Computed values

## CeNi4PdH7 in F-43m
r²SCAN results
band centre from the Fermi level (filled shells, Ce 4f): -0.30 eV

## In2O3 in Pbcn, V on In's site, in the growth that favours it most
r²SCAN with HSE06 band edges results
remark: further charges may be stable
formation energy with Fermi level at valence band top (charge +1): -2.49 eV

## orthorhombic Nb₂Co₃Rh₃ in Pmmm, No. 47
r²SCAN with spin–orbit coupling results
orbital moments (spins along c, Nb): -0.004 μB

## Bi4Se5S in C2/m, holes
r²SCAN with spin–orbit coupling results
remark: The undoped crystal's own electrons and holes change the coefficient by 10 μV/K or more up to 10²⁰ per cm³ at 300 K, up to 10²¹ at 600 K and up to 10²¹ at 900 K, and the second set's often at heavier doping and lower temperature too. Those values, of which some even have their sign reversed, hang on the overlap, and on giving electrons and holes the same relaxation time. r2SCAN can close a real gap. HSE06 gives these bands a gap of 0.07 eV
Seebeck coefficient at 600 K (doping 1e+20 per cm³): 2 μV/K

## orthorhombic MnAlSi in Pnma, No. 62, free carriers (electrons)
HSE06 with spin–orbit coupling results
Seebeck coefficient at 900 K (doping 1e+18 per cm³): -762 μV/K
Seebeck coefficient at 900 K (doping 1e+19 per cm³): -564 μV/K
Seebeck coefficient at 900 K (doping 1e+20 per cm³): -369 μV/K
Seebeck coefficient at 900 K (doping 1e+21 per cm³): -193 μV/K

## tetragonal Rb₂ScSi₄O₁₀F in I4/m, No. 87, 300 K
r²SCAN results
frequency below which heat is carried (50%): 96 cm-1

## Nb6AlSn in Pm-3
r²SCAN results
shear modulus: 63.2 GPa
Young's modulus: 168 GPa
Poisson ratio: 0.33
universal anisotropy index: 0.66

## tetragonal BaMgP in P4/nmm, No. 129
r²SCAN+rVV10 results
resistivity times mean free path along worst axis: 67.3 ×10⁻¹⁶ Ω m²

## monoclinic SrTiSiO₅ in C2/c, No. 15, Vac_Ti defect
r²SCAN with HSE06 band edges results
remark: further charges may be stable
transition level above valence band (0/-4): 2.09 eV
transition level below conduction band (0/-4): 2.43 eV

## orthorhombic ScRhSi₂ in Pnma, No. 62, hole transport
HSE06 with spin–orbit coupling results
Seebeck coefficient at 300 K (doping 1e+18 per cm³): 2 μV/K
Seebeck coefficient at 300 K (doping 1e+19 per cm³): 1 μV/K
Seebeck coefficient at 300 K (doping 1e+20 per cm³): 1 μV/K

## trigonal Ba₆PdPtIn in P312, No. 149
r²SCAN results
field gradient Vzz (Pt): -1.10 ×10²¹ V/m²
field gradient's asymmetry (Pt): 0.00

## monoclinic LaCoIr in C2/m, No. 12
r²SCAN results
field gradient's asymmetry (La): 0.21

## monoclinic CaZn₃O₄ in Cm, No. 8, Ni_Zn defect, Wyckoff 2a (0.24, 0, 0.89), at the chemical potential limit that most favors the defect
r²SCAN with HSE06 band edges results
remark: further charges may be stable
formation energy with Fermi level at valence band top (charge +2): -0.07 eV

## tetragonal ordered Sr₀.₈Ca₀.₂O in I4/m, No. 87, N_O defect, 2b position, fractional coordinates 0, 0, 0.5, optimal growth conditions for forming the defect
r²SCAN with HSE06 band edges results
formation energy with Fermi level in mid gap: 1.09 eV

## half-Heusler NbRuSb
GW (G0W0 from r²SCAN) results
theoretical band gap: 0.7 eV

## orthorhombic Y₂MnCo₂ in Immm, No. 71
r²SCAN with spin–orbit coupling results
orbital moments (spins along c, Y): -0.002 μB
orbital moments (spins along c, Mn): 0.011 μB
orbital moments (spins along a, Y): 0.004 μB
orbital moments (spins along a, Mn): 0.005 μB

## hexagonal ZrCoSn in P-62m, No. 189
r²SCAN with spin–orbit coupling results
magnetic anisotropy constant: -0.097 MJ/m³
magnetic anisotropy energy: -0.048 meV per magnetic atom

## monoclinic Li₄HfIrO₆ in C2, No. 5, 193Ir Mössbauer parameters
r²SCAN results
quadrupole splitting (Ir): -5.45 mm/s
field gradient Vzz (Ir): -34.0 ×10²¹ V/m²
field gradient's asymmetry (Ir): 0.49

## monoclinic Rb₂Hg₂PtBr₈ in C2/m, No. 12
r²SCAN+rVV10 results
field gradient Vzz (Hg): -46.9 ×10²¹ V/m²
field gradient's asymmetry (Hg): 0.32

## orthorhombic Pd₂Sb in Cmc2₁, No. 36, free carriers (electrons)
HSE06 with spin–orbit coupling results
highest power factor over relaxation time (300 K): 0.24 ×10¹⁰ W/(m K² s)

## monoclinic LuP₃O₉ in Cc, No. 9, 300 K
r²SCAN results
four phonon percent of heat carrying phonons scattering: 15
tunnelling percent of conductivity: 26

## monoclinic Dy(OH)₂Cl in P2₁/m, No. 11, 300 K
r²SCAN+rVV10 results
frequency below which heat is carried in 100 nm grains (90%): 206 cm-1

## triclinic BaV₈O₂₁ in P-1, No. 2, Mo_V defect, Wyckoff position 2i (0.46, 0.18, 0.08), at the chemical potential limit that most favours the defect
r²SCAN with HSE06 band edges results
remark: further charges may be stable
formation energy with Fermi level in mid gap: -0.92 eV

## tetragonal ZrPd₂Au in I4/mmm, No. 139
r²SCAN results
field gradient Vzz (Au): -24.4 ×10²¹ V/m²
field gradient's asymmetry (Au): 0.00
quadrupole coupling size (Au): 322 MHz
highest NQR line (Au): 161 MHz